DFT results

PBE0-D3(BJ)//ωB97M-V run on gas-phase reaction As(OEt)3 + H2O → As(OH)(OEt)2 + EtOH (remark: not checked against measurements; the barrier from the reactants' complex may be much higher) finished: activation enthalpy at 298 K (one step, from separated reactants) = 90.8 kJ/mol
ωB97M-V//PBE0-D3(BJ) run on the gas-phase reaction Mo(EtCp)2H2 + H2 → Mo(EtCp)H3 + EtCpH (remark: not checked against measurements; the saddle lies below the separated products; the products need a change of spin; oxidative addition wasn't searched) finished: activation enthalpy at 298 K (one step, from separated reactants) = 294.8 kJ/mol, Gibbs energy of activation at 298 K and 1 bar (one step, from separated reactants) = 327 kJ/mol, Gibbs energy of activation at 500 K and 1 bar (one step, from separated reactants) = 350 kJ/mol, Gibbs energy of activation at 700 K and 1 bar (one step, from separated reactants) = 375 kJ/mol
ωB97M-V//ωB97X-D3(BJ) run on gas-phase conversion of MoO₂I₂ to MoO₂ClI via protonolysis by HCl with release of HI (remark: this method missed its lab check on activation energies) finished: activation enthalpy at 298 K (from separated reactants, singlet path) = 60.2 kJ/mol
PW6B95-D3(BJ)//ωB97X-D3(BJ) run on ligand redistribution RuCl₂(CO)₃(g) + Si₂H₆(g) → RuHCl(CO)₃(g) + SiH₃SiH₂Cl(g) (remark: not checked against measurements) finished: activation enthalpy at 298 K (from separated reactants, singlet path) = -54.7 kJ/mol
ωB97M-V//PBE0-D3(BJ) run on gas-phase reaction Al(acac)I2 → Al(CH3)I2 + CH3C(O)CHCO, acac: acetylacetonate (remark: this method missed its lab check on main-group barriers; the saddle lies below the separated products; a bond opens before this saddle, over an unknown barrier) finished: activation enthalpy at 298 K (one step) = 284.6 kJ/mol
ωB97M(2)//PBE0-D3(BJ) run on gas-phase reaction ZrCl3(NHMe) → ZrHCl3 + HN=CH2 (remark: not checked against measurements; the saddle lies below the separated products) finished: activation enthalpy at 298 K (one step) = 185.0 kJ/mol
PW6B95-D3(BJ)//ωB97X-D3(BJ) run on gas-phase reaction HfCpCl3 + Si(OCH3)(OSiH3)3 → Hf(CH3O)CpCl2 + SiCl(OSiH3)3, second reactant: a molecular model of a methoxy group; surface modeled: silica (remark: not checked against measurements; the saddle lies below the separated products; another of the model's groups binds in the highest saddle, which may lie too low) finished: activation enthalpy at 298 K (from separated reactants, singlet path) = 12.2 kJ/mol
r2SCAN-D4//PBE0-D3(BJ) run on gas-phase reaction HfI4 + H2O → HfI3(OH) + HI (remark: not checked against measurements; the barrier from the reactants' complex may be much higher) finished: activation enthalpy at 298 K (one step, from separated reactants) = 10.2 kJ/mol
ωB97M(2)//PBE0-D3(BJ) run on the gas-phase reaction MoO2Cl2 + H2 → MoO2HCl + HCl (remark: not checked against measurements) finished: activation enthalpy at 298 K (one step, from separated reactants) = 148.8 kJ/mol
PBE0-D3(BJ) run on gas-phase reaction SnH3(OiPr) → SnH4 + Me2CO (remark: not checked against measurements) finished: activation enthalpy at 298 K (one step) = 194.8 kJ/mol, activation entropy at 298 K and 1 bar (one step) = -12 J/(mol K)
ωB97M-V//ωB97X-D3(BJ) run on gas-phase reaction between WOCl₄ and HCl yielding the addition product W(OH)Cl₅ (remark: not checked against measurements) finished: activation enthalpy at 298 K (from separated reactants, singlet path) = 94.7 kJ/mol
r2SCAN-D4//ωB97X-D3(BJ) run on gas-phase protolysis NiCp2 + HCl → NiCpCl + CpH (remark: the same calculation in ωB97M-V missed its lab check on activation energies; part of the path wasn't followed, so the barrier may be higher) finished: activation enthalpy at 298 K (from separated reactants, triplet path) = 31.9 kJ/mol
PBE0-D3(BJ)//ωB97X-D3(BJ) run on the gas-phase reaction C6H5NH2 + Si(O)(OSiH3)2 → Si(OH)(OSiH3)2(NHC6H5), second reactant: a molecular model of a silanone, which is an Si=O; surface modeled: silica (remark: not checked against measurements) finished: activation enthalpy at 298 K (from separated reactants, singlet path) = -98.1 kJ/mol
r2SCAN-D4//ωB97X-D3(BJ) run on gas-phase conversion of SiH₂Cl₂ to SiHCl₂NHN(CH₃)₂ via protonolysis by (CH₃)₂NNH₂ with release of H₂ (remark: the same calculation in ωB97M-V missed its lab check on activation energies) finished: activation enthalpy at 298 K (from separated reactants, singlet path) = 120.9 kJ/mol
r2SCAN-D4//PBE0-D3(BJ) run on gas-phase reaction GaI3 + HF → GaFI2 + HI (remark: not checked against measurements; the saddle lies below the separated products; the barrier from the reactants' complex may be much higher) finished: activation enthalpy at 298 K (one step, from separated reactants) = 18.8 kJ/mol
optB88-vdW//PBE0-D3(BJ) run on gas-phase reaction Al(iPr-amd)I2 → Al(CH3)I2 + CH3CH(CH3)NC(CH3)NCHCH3, iPr-amd: N,N'-diisopropylacetamidinate (remark: the same calculation in ωB97M-V missed its lab check on main-group barriers; the saddle lies below the separated products; a bond opens before this saddle, over an unknown barrier) finished: activation enthalpy at 298 K (one step) = 242.1 kJ/mol
ωB97M-V//ωB97X-D3(BJ) run on gas-phase silylation reaction Ni(CH₂CHCH₂)₂ + Si₂H₆ → Ni(CH₂CHCH₂)(SiH₃) + SiH₃CH₂CHCH₂ (remark: not checked against measurements; the saddle lies below the separated products) finished: activation enthalpy at 298 K (from separated reactants, singlet path) = 8.6 kJ/mol
ωB97M-V//ωB97X-D3(BJ) run on gas-phase oxidative addition IrCp(CO) + H2 → IrH2Cp(CO) (remark: this method missed its lab check on activation energies; strong spin-orbit coupling is left out) finished: activation enthalpy at 298 K (from separated reactants, triplet path) = 46.8 kJ/mol
PW6B95-D3(BJ)//ωB97X-D3(BJ) run on gas-phase protolysis Mo(CH2CHCH2)Cp(CO)2 + N2H4 → Mo(NH2NH)Cp(CO)2 + CH3CHCH2 (remark: the same calculation in ωB97M-V missed its lab check on activation energies) finished: activation enthalpy at 298 K (from separated reactants, singlet path) = 109.8 kJ/mol
PW6B95-D3(BJ)//ωB97X-D3(BJ) run on gas-phase oxidative addition CoCp(CO) + CH3CH2I → Co(C2H5)CpI(CO) (remark: the same calculation in ωB97M-V missed its lab check on activation energies; backside and radical paths weren't searched) finished: activation enthalpy at 298 K (from separated reactants, triplet path) = 49.2 kJ/mol
ωB97M(2)//PBE0-D3(BJ) run on the gas-phase reaction AlH2(OEt) → AlH3 + MeCHO (remark: not checked against measurements; the saddle lies below the separated products) finished: activation enthalpy at 298 K (one step) = 151.3 kJ/mol
r2SCAN-D4//PBE0-D3(BJ) run on gas-phase reaction BMe2(NEt2) → BMe2(NHEt) + C2H4 (remark: not checked against measurements) finished: activation enthalpy at 298 K (one step) = 330.4 kJ/mol
PBE0-D3(BJ)//ωB97X-D3(BJ) run on ligand redistribution WOCl₄(g) + SiH₂Cl₂(g) → WH(O)Cl₃(g) + SiHCl₃(g) (remark: not checked against measurements) finished: activation enthalpy at 298 K (from separated reactants, singlet path) = 64.4 kJ/mol
r2SCAN-D4//PBE0-D3(BJ) run on gas-phase reaction WCl4 + NH3 → WCl3(NH2) + HCl (remark: not checked against measurements; the saddle lies below the separated products; the barrier from the reactants' complex may be much higher) finished: activation enthalpy at 298 K (one step, from separated reactants) = 45.1 kJ/mol